| Compound | Space group | Case | Method | Result |
|---|---|---|---|---|
| Sr2MoAlO6 | Fm-3m | Ta substituting for Mo, 1 in 4 | r2SCAN | lattice constant a 7.752 Å; mean distance from the doped site to its 6 nearest neighbours 1.981 Å; change in volume per atom 0.670 % |
| ordered Sn₁.₅Si₁.₅N₄ | Imm2 | - | HSE06 | transverse speed of sound in a polycrystal 4.593 km/s; elastic Debye temperature 693.5 K |